Calculated properties

Within r2SCAN+rVV10, the etch step (*O)ZrF3 + HF(g) → *OH + ZrF4(g) (HF breaking the last Zr-O back bond; once the site has reacted with 2 HF; Zr in place of the reacting Si atom; the site also has a dative bond to *OH) on (101) surface of α-cristobalite SiO₂ with a single-silanol density of 4.9 nm⁻² (1.63 nm² cell) (remark: this method missed its lab check on barriers; the saddle may be that of another motion) is found to have an activation barrier (from the adsorbed state) of 0.64 eV, a transition-state energy (relative to the separated reactants) of 0.04 eV, a reverse barrier (from an intermediate) of 0.89 eV and an overall barrier (largest rise from any state to a later one, desorption included) of 1.76 eV.